Calculated properties

[r²SCAN] a-InGaZnO4 (cooling rate 3 K/ps), O atom (bonded to 1 Ga and 3 Zn; 3.51 Å from the defect) at an O vacancy (charge +2; the missing O was bonded to 1 In, 1 Ga and 1 Zn; nearest metals Zn at 2.2 Å, Ga at 2.5 Å, In at 2.7 Å, Ga at 3.2 Å and In at 3.4 Å) (remark: such values missed their lab check; a learned potential made the glass): ¹⁷O quadrupole coupling constant (C_Q) = 1.52 MHz, asymmetry parameter η of the electric field gradient tensor = 0.65